First-principles data

[r2SCAN molecular dynamics] graphite(0001), one impact of a neutral 36 eV Ar atom, incident along the normal, on a line that passes 0.08 Å from C at the top and 1.36 Å from C at the top, slab at 0 K, depths below the host's highest atom, negative above it (remark: one trajectory, not a mean): depth of the projectile (at 65.7 fs) = -0.58 Å, depth of the projectile (at 78.4 fs) = -1.21 Å, depth of the projectile (at 88 fs) = -1.84 Å, depth of the projectile (at 97.8 fs) = -2.49 Å
[r2SCAN molecular dynamics] clean Pt(111) surface, one impact of a neutral 14.3 eV Xe atom, incident angle 45° (0° = normal), undeflected path 1.30 Å from one Pt and 0.93 Å from a second, both in the top layer, sample at 0 K, depths referenced to the topmost host atom, negative outward (remark: one trajectory, not a mean): depth of the projectile (at 1.3 fs) = -4.37 Å, depth of the projectile (at 16.5 fs) = -3.87 Å, depth of the projectile (at 30.6 fs) = -3.41 Å, depth of the projectile (at 44.8 fs) = -2.95 Å, depth of the projectile (at 59 fs) = -2.49 Å, depth of the projectile (at 73.6 fs) = -2.05 Å